First-principles data

zinc cadmium sulfide (ZnCd3S4) (Pm) (ordering with P1 symmetry, 42% of pairs unlike) was studied in PBEsol+D3(BJ) (remark: doubtful: it includes the strain energy of another functional's geometry), where its energy relative to the Cm ordering equals -2.857 meV/atom.
Within DFT (PBE), cadmium zinc oxide (CdZn3O4) (P1) (ordering with P1 symmetry, 42% of pairs unlike) (remark: doubtful: it includes the strain energy of another functional's geometry) is found to have an energy relative to the Cm ordering of -0.057 meV/atom.